* AuAsTe2 in P2, 197Au Mössbauer spectroscopy: r2SCAN+rVV10 quadrupole splitting ΔE_Q of Au -4.49 mm/s, V_zz(Au) -41.4 ×10²¹ V/m², (V_xx − V_yy)/V_zz at the Au site 0.38
* IrCo8S8 in Fm-3m, 193Ir Mössbauer spectroscopy: r2SCAN quadrupole splitting ΔE_Q of Ir 0.14 mm/s, V_zz(Ir) 0.90 ×10²¹ V/m², (V_xx − V_yy)/V_zz at the Ir site 0.00
* Zn4AuPd3Sr2 in P-4m2, 197Au Mössbauer spectroscopy: r2SCAN quadrupole splitting ΔE_Q of Au 2.29 mm/s, V_zz(Au) 21.6 ×10²¹ V/m², (V_xx − V_yy)/V_zz at the Au site 0.00
* Au2Mg2LaGe2 in R-3m, 197Au Mössbauer spectroscopy: r2SCAN quadrupole splitting ΔE_Q of Au 1.32 mm/s, V_zz(Au) 12.4 ×10²¹ V/m², (V_xx − V_yy)/V_zz at the Au site 0.00
* Ga2AuNb in P4/mmm, 197Au Mössbauer spectroscopy: r2SCAN quadrupole splitting ΔE_Q of Au 2.71 mm/s, V_zz(Au) 25.6 ×10²¹ V/m², (V_xx − V_yy)/V_zz at the Au site 0.00
* Ga4IrRh2 in Cmmm, 193Ir Mössbauer spectroscopy: r2SCAN quadrupole splitting ΔE_Q of Ir 1.95 mm/s, V_zz(Ir) 12.6 ×10²¹ V/m², (V_xx − V_yy)/V_zz at the Ir site 0.02
* AuCsP in Cmce, 197Au Mössbauer spectroscopy: r2SCAN+rVV10 quadrupole splitting ΔE_Q of Au -7.62 mm/s, V_zz(Au) -71.1 ×10²¹ V/m², (V_xx − V_yy)/V_zz at the Au site 0.26
* BaAu4As3 in P4/mmm, 197Au Mössbauer spectrum: r2SCAN quadrupole splitting ΔE_Q of Au -0.68 mm/s, V_zz(Au) -6.07 ×10²¹ V/m², (V_xx − V_yy)/V_zz at the Au site 0.58
* AuIrMg2 in P4/mmm, 197Au Mössbauer spectroscopy: r2SCAN quadrupole splitting ΔE_Q of Au 2.74 mm/s, V_zz(Au) 25.8 ×10²¹ V/m², (V_xx − V_yy)/V_zz at the Au site 0.00
* C10H10AuCl5N2 in Ibam, 197Au Mössbauer spectrum: r2SCAN+rVV10 quadrupole splitting ΔE_Q of Au -0.20 mm/s, V_zz(Au) -1.82 ×10²¹ V/m², (V_xx − V_yy)/V_zz at the Au site 0.47
* Ga5AuLa in P4/mmm, 197Au Mössbauer spectroscopy: r2SCAN quadrupole splitting ΔE_Q of Au -0.18 mm/s, V_zz(Au) -1.74 ×10²¹ V/m², (V_xx − V_yy)/V_zz at the Au site 0.00
* ZnAu2Pd3 in Cmmm, 197Au Mössbauer spectroscopy: r2SCAN quadrupole splitting ΔE_Q of Au -0.27 mm/s, V_zz(Au) -2.30 ×10²¹ V/m², (V_xx − V_yy)/V_zz at the Au site 0.85
* IrRu2V in Amm2, 193Ir Mössbauer spectroscopy: r2SCAN quadrupole splitting ΔE_Q of Ir -0.17 mm/s, V_zz(Ir) -0.99 ×10²¹ V/m², (V_xx − V_yy)/V_zz at the Ir site 0.80
* AuNiYSi2 in I-4m2, 197Au Mössbauer spectroscopy: r2SCAN quadrupole splitting ΔE_Q of Au -0.29 mm/s, V_zz(Au) -2.75 ×10²¹ V/m², (V_xx − V_yy)/V_zz at the Au site 0.00
* ZnIrLa2 in P2_1/m, 193Ir Mössbauer spectroscopy: r2SCAN quadrupole splitting ΔE_Q of Ir 3.26 mm/s, V_zz(Ir) 21.2 ×10²¹ V/m², (V_xx − V_yy)/V_zz at the Ir site 0.04
* Ag4Au4In in I4/mmm, 197Au Mössbauer spectrum: r2SCAN quadrupole splitting ΔE_Q of Au -0.39 mm/s, V_zz(Au) -3.33 ×10²¹ V/m², (V_xx − V_yy)/V_zz at the Au site 0.77
* AuV4GeN2 in P-6m2, 197Au Mössbauer spectroscopy: r2SCAN quadrupole splitting ΔE_Q of Au -2.48 mm/s, V_zz(Au) -23.4 ×10²¹ V/m², (V_xx − V_yy)/V_zz at the Au site 0.00
* Al2AuCu2PtSc2 in P-4m2, 197Au Mössbauer spectroscopy: r2SCAN quadrupole splitting ΔE_Q of Au -0.16 mm/s, V_zz(Au) -1.50 ×10²¹ V/m², (V_xx − V_yy)/V_zz at the Au site 0.00
* IrTi3O in I4/mcm, 193Ir Mössbauer spectroscopy: r2SCAN quadrupole splitting ΔE_Q of Ir -0.60 mm/s, V_zz(Ir) -3.89 ×10²¹ V/m², (V_xx − V_yy)/V_zz at the Ir site 0.08
* Zn2IrSr6 in P2_1/c, 193Ir Mössbauer spectroscopy: r2SCAN quadrupole splitting ΔE_Q of Ir 0.56 mm/s, V_zz(Ir) 3.47 ×10²¹ V/m², (V_xx − V_yy)/V_zz at the Ir site 0.51
* Sc3Pd2Au3 in P-62m, 197Au Mössbauer spectrum: r2SCAN quadrupole splitting ΔE_Q of Au 3.37 mm/s, V_zz(Au) 31.8 ×10²¹ V/m², (V_xx − V_yy)/V_zz at the Au site 0.05
* AuMo4Nb5 in P4/mmm, 197Au Mössbauer spectroscopy: r2SCAN quadrupole splitting ΔE_Q of Au -1.37 mm/s, V_zz(Au) -12.9 ×10²¹ V/m², (V_xx − V_yy)/V_zz at the Au site 0.00
* TiNb2Ir in P42/mmc, 193Ir Mössbauer spectrum: r2SCAN quadrupole splitting ΔE_Q of Ir -1.05 mm/s, V_zz(Ir) -6.68 ×10²¹ V/m², (V_xx − V_yy)/V_zz at the Ir site 0.39
* AuCrY2C in P4/mmm, 197Au Mössbauer spectroscopy: r2SCAN quadrupole splitting ΔE_Q of Au 1.77 mm/s, V_zz(Au) 16.7 ×10²¹ V/m², (V_xx − V_yy)/V_zz at the Au site 0.00
* AuPdHf in I4mm, 197Au Mössbauer spectroscopy: r2SCAN quadrupole splitting ΔE_Q of Au -1.97 mm/s, V_zz(Au) -18.6 ×10²¹ V/m², (V_xx − V_yy)/V_zz at the Au site 0.00
* AuLiCsSb in R3m, 197Au Mössbauer spectroscopy: r2SCAN+rVV10 quadrupole splitting ΔE_Q of Au 4.11 mm/s, V_zz(Au) 38.8 ×10²¹ V/m², (V_xx − V_yy)/V_zz at the Au site 0.00
* GaAuBa in P-6m2, 197Au Mössbauer spectroscopy: r2SCAN quadrupole splitting ΔE_Q of Au 4.11 mm/s, V_zz(Au) 38.8 ×10²¹ V/m², (V_xx − V_yy)/V_zz at the Au site 0.04
* SrIrO3 in R-3c, 193Ir Mössbauer spectrum: r2SCAN quadrupole splitting ΔE_Q of Ir 1.07 mm/s, V_zz(Ir) 6.93 ×10²¹ V/m², (V_xx − V_yy)/V_zz at the Ir site 0.00
* IrRuLa2P2O2 in P-4m2, 193Ir Mössbauer spectroscopy: r2SCAN quadrupole splitting ΔE_Q of Ir 2.20 mm/s, V_zz(Ir) 14.3 ×10²¹ V/m², (V_xx − V_yy)/V_zz at the Ir site 0.00
* GaAuRh2 in P4/mmm, 197Au Mössbauer spectroscopy: r2SCAN quadrupole splitting ΔE_Q of Au 0.26 mm/s, V_zz(Au) 2.50 ×10²¹ V/m², (V_xx − V_yy)/V_zz at the Au site 0.00
* Sn4Pd3IrLa2 in P-4m2, 193Ir Mössbauer spectroscopy: r2SCAN quadrupole splitting ΔE_Q of Ir -1.48 mm/s, V_zz(Ir) -9.61 ×10²¹ V/m², (V_xx − V_yy)/V_zz at the Ir site 0.00
* IrNiVNb in Pmmm, 193Ir Mössbauer spectroscopy: r2SCAN quadrupole splitting ΔE_Q of Ir -0.62 mm/s, V_zz(Ir) -3.95 ×10²¹ V/m², (V_xx − V_yy)/V_zz at the Ir site 0.35